Computed values

cation-anion co-doped ZrO2 (Sc on 3.12% of metal sites, F on 1.56% of anion sites) in the antipolar orthorhombic Pbca phase, stress-free, one quasi-random Zr31ScO63F cell; LDA (remark: not checked against measurements); energy relative to the polar Pca21 phase -12.3 meV per formula unit
the gas-phase protolysis RhCl3 + N2H4 → Rh(NH2NH)Cl2 + HCl; PW6B95-D3(BJ)//ωB97X-D3(BJ) (remark: the same calculation in ωB97M-V missed its lab check on transition metals' reaction enthalpies; a ground state's spin is unsure); reaction enthalpy at 298 K -98.2 kJ/mol
aqueous cleavage of the Si-Si bond of SiH2(OH)-SiH2BH3⁻ (a cluster model of boron-doped silicon) by HF, 3 further explicit waters, etchant at 1 mol/L, associative path; PBE0-D3(BJ)/SMD//B3LYP-D4 (remark: this method missed its lab check; in ωB97M-V/SMD it lies below a neighboring minimum, so is no barrier from that side); Gibbs energy of the first transition state relative to the separated reactants (Si-F forms and 2 H transfers, 25 °C) 68.3 kJ/mol
InF3(01-12) facet, ligand transfer F* + SiCl4 → Cl* + SiFCl3, which hands Cl to a top In atom (originally bonded to 6 F), 1.17 nm² cell; ωB97M-V//r2SCAN+rVV10 (remark: r2SCAN+rVV10 missed its lab check on barriers); activation barrier (from the adsorbed state) 0.33 eV; transition-state energy (relative to the separated reactants) -0.12 eV; reverse barrier (from the adsorbed products) 0.94 eV; overall barrier (largest rise from any state to a later one, desorption included) 0.33 eV
dissociation step *CCHCHCHC → *CHCHCHC + *C on the (111) facet of Al3Sc terminated by both Al and Sc; rev-vdW-DF2; C-C distance in the transition state (breaking bond) 2.06 Å; magnitude of the transition state's imaginary frequency (rigid slab) 311 cm-1; net Bader charge on the adsorbate in the transition state -4.57 e; zero-point correction to the forward barrier -0.08 eV
Al–O bond cleavage in adsorbed AlO on Mo(111), leaving Al* and O*; r2SCAN+rVV10//rev-vdW-DF2 (remark: the same calculation in rev-vdW-DF2 missed its lab check; the barrier may be too low, as DFT didn't follow the whole path); activation barrier from the adsorbed reactant 0.89 eV
a-InGaO (In:Ga = 1:1), O atom (bonded to 2 In and 1 Ga at 1.84 to 2.14 Å) (the higher in coupling of 2 such), defect-free, quenched sample 2; r2SCAN (remark: such values missed their lab check; a learned potential made the glass); quadrupole coupling C_Q of ¹⁷O 4.66 MHz; field-gradient asymmetry η 0.48
monoclinic HfO2 (P21/c), F on O's site next to N on O's site, charge +1, spin 1/2, on the O site with 3 Hf at a mean 2.08 Å and the O site with 3 Hf at a mean 2.08 Å, about C1 symmetry, nucleus: F with 3 Hf at 2.17 to 2.28 Å and 1 O at 2.48 Å, part of the defect, 2.76 Å from the atom with the most spin; r2SCAN on HSE06 geometries (remark: this charge is never the stable one; in a test radical the isotropic part was over 25% off the all-electron value); isotropic ¹⁹F hyperfine coupling a 21.5 MHz; axial ¹⁹F hyperfine coupling b (A∥ = a + 2b) 13.2 MHz
hydroxylated α-Al2O3(0001) with 15.3 bridging OH/nm², reaction (O)2AlMe* + H2O → (O)2Al(OH)* + CH4 (co-reactant's ligand exchange; following O-H* + AlMe3 → O-AlMe2* + CH4 and then O-H* + O-AlMe2* → (O)2AlMe* + CH4; the grafted Al is bonded to one Al, two O and one OH of the surface), 1.37 nm² cell; RPBE//r2SCAN+rVV10 (remark: not checked against measurements); adsorption energy before reaction (negative if bound) -0.28 eV; reaction energy (from the separated reactants to the separated products) -0.73 eV; reaction energy (from the separated reactants to the separated products, at the best site found) -1.32 eV; reaction energy (from the separated reactants to the adsorbed products, before desorption) -0.63 eV; desorption energy of the gaseous product -0.10 eV
cubic Cu (Fm-3m, No. 225), self-supporting film (orientation (111), thickness 0.41 nm), 2 atomic layers; RPBE on rescaled r2SCAN geometries (remark: this method missed its lab check on elements' work functions); work function 4.56 eV
(101) surface of α-cristobalite SiO2 with 4.9 Q³ silanols per nm², reaction O-H* + SiH3(NiPr2) → O-SiH2(NiPr2)* + H2 (first ligand exchange), 1.63 nm² cell; r2SCAN+rVV10; highest occupied level of the slab (before the step, relative to vacuum) -8.31 eV; lowest unoccupied level of the slab (before the step, relative to vacuum) -1.60 eV; change in the cell's outward dipole (at the transition state, from the surface before the step) 0.38 e Å
a shorted capacitor of tetragonal (P4mm) BaTiO3 (001) between Ir-ended IrAl(001) electrodes, 16 cation planes thick, ending in TiO2 below and BaO above, CsCl-type IrAl strained to fit the film, abrupt single-domain model, at the top electrode; r2SCAN+rVV10 (remark: this method missed its lab check; the electrode is strained by up to 6.2%; carriers spilled into the film in r2SCAN+rVV10, so barriers and fields reflect a pinned band edge, not the interface; includes any change in the interface's bonding); change in the electron barrier on polarization switching (pointing away from the electrode minus toward it) -0.97 eV; change in the electron barrier on polarization switching (pointing away from the electrode minus toward it, scaled to a thick film) -0.93 eV; effective screening length -0.119 Å
(0001) facet of a graphite crystal, one impact of a neutral 5 eV Ar atom, incident at 45° from the normal, on a line that passes 1.47 Å from C at the top and 0.92 Å from C at the top, slab at 0 K, at the moment of the greatest force on the projectile; PBEsol on r2SCAN geometries (remark: not checked against measurements; one trajectory, not a mean); potential energy (relative to the slab at rest and the projectile far away) 1.70 eV
Si2H6(ads) → SiH3SiH2(ads) + H(ads) on MoSi2(112) (tetragonal, Si termination, O precoverage 7.3 nm⁻²), 1.24 nm² cell; harmonic transition-state theory on RPBE//rev-vdW-DF2 (remark: the surface itself rearranges; the layer rearranges into a lower form than its reference; the layer has a lower arrangement that the search missed; counts from the reactant's rearranged layer; may include a further rebuilding of the surface; a lower path may have been missed; the reactant is unbound in this method, so this means little); log10 of the forward rate constant in s⁻¹ (200 °C) 7.7; log10 of the forward rate constant in s⁻¹ (300 °C) 8.5; log10 of the forward rate constant in s⁻¹ (400 °C) 9.1
aqueous cleavage of the Si-O bond of Si(CH2Cl)(OH)2-OSiH3 (a cluster model of a low-k film or a silane's monolayer) by water (helped by H3PO4), 3 further explicit waters, etchant at 1 mol/L, associative path; ωB97M-V/SMD//B3LYP-D4 (remark: this method missed its lab check; the change with temperature is unreliable); Gibbs energy barrier at 80 °C (largest rise from the reactants or any minimum reached first) 104.1 kJ/mol; log10 of the Eyring rate per bond in s⁻¹ (80 °C, 1 mol/L of etchant) -2.5; Gibbs energy barrier at 160 °C (largest rise from the reactants or any minimum reached first) 123.5 kJ/mol; log10 of the Eyring rate per bond in s⁻¹ (160 °C, 1 mol/L of etchant) -1.9
wurtzite AlN (P63mc), interstitial C, net spin 0 μB at charge +4 and 1 μB at charge +3; HSE06 (remark: one charge is never the lowest (negative U); the same atoms are lower as another defect; an unsure charge correction); transition level above valence band (+4/+3) 1.21 eV; transition level below conduction band (+4/+3) 4.38 eV
gas-phase dissociative ionization e⁻ + Ir(acac)2 → Ir(acac)⁺ + acac + 2 e⁻, acac: acetylacetonato; PBE0-D3(BJ)//ωB97X-D3(BJ) (remark: not checked against measurements); thermochemical threshold energy at 0 K 11.81 eV
product complex of the gas-phase ligand exchange Pt(CH3)3Cp + AlH3 → PtH(CH3)3 + AlH2Cp, singlet; ωB97X-D3(BJ); Al-C distance (bond that the reaction forms) 2.05 Å; Al-C Mayer bond order (bond that the reaction forms) 1.02
gas-phase DEA channel RuF(OH) + e⁻ → RuF + OH⁻; ωB97M-V//ωB97X-D3(BJ) (remark: not checked against measurements); thermochemical threshold energy at 0 K 2.23 eV
w-GaN, (0001) film at 0% biaxial strain; PBEsol (remark: not checked against measurements); longitudinal sound speed along c at open circuit 7.96 km/s
β-Si3N4 (P63/m), Pt on Si's site, net spin 1 μB at charge -1 and 0 μB at charge -2; HSE06 (remark: the spin is unsure; such values missed their lab check); relaxation energy (charge -1, from the geometry of charge -2) 0.92 eV; Huang Rhys factor (charge -1, from the geometry of charge -2) 31; effective phonon energy (charge -1, along the -1/-2 configuration coordinate) 24 meV; relaxation energy (charge -2, from the geometry of charge -1) 0.80 eV; Huang Rhys factor (charge -2, from the geometry of charge -1) 29; effective phonon energy (charge -2, along the -1/-2 configuration coordinate) 22 meV
gaseous Ni(CO)2(NH3), name: amminedicarbonylnickel; binary-encounter-Bethe (BEB) theory on Hartree-Fock orbitals with an ωB97M-V threshold (remark: not checked against measurements; its ionization threshold is unsure; Hartree-Fock's electronic state may differ from DFT's); peak total electron-impact ionization cross section 11.6 Å²; electron energy at the peak of the ionization cross section 104 eV
(0001) face of bare ruthenium, ordered monolayer of the carboxylic acid C9H18O2 (R-COOH → RCOO* + ½ H2, R = octyl); optB88-vdW on rev-vdW-DF2 geometries (remark: not checked against measurements; a small difference, which magnifies errors); reaction energy per added molecule (on going from 3.97 to 4.54 per nm², negative if favourable) -2.8 eV; reaction energy per added molecule (on going from 4.54 to 5.29 per nm², negative if favourable) -1.7 eV
lanthanum- and scandium-doped Pca2_1 Hf0.5Zr0.5O2 with the two dopants on 6.25% and 6.25% of the cation sites respectively and 3.12% of the O sites vacant for charge compensation, stress-free, one quasi-random Hf14Zr14La2Sc2O62 cell, uniform polarization reversal with oxygen crossing the cation planes, through Pbcm; r2SCAN+rVV10 (remark: not checked against measurements; the polar phase is strongly distorted); switching barrier 156.3 meV per formula unit; energy of the reversed state relative to the start, with the dopants left in place 60.6 meV per formula unit; spontaneous polarization (half the charge switched along c) 71.6 μC/cm²